Calculated properties

- Mg3WN4 (Pmn21): r²SCAN formation enthalpy -1.08 eV/atom